DFT results

Sn6Se5S [C2/m] was studied in r²SCAN+rVV10, where its mean Bader basin volume (Sn) equals 23.3 Å³, its mean Bader basin volume (Se) equals 29.9 Å³ and its mean Bader basin volume (S) equals 27.1 Å³.

Within r²SCAN+rVV10, RbCdIn2Cl5 [I4/mcm] is found to have a mean Bader basin volume (Rb) of 26.4 Å³, a mean Bader basin volume (Cd) of 18.7 Å³, a mean Bader basin volume (In) of 27.4 Å³ and a mean Bader basin volume (Cl) of 30.4 Å³.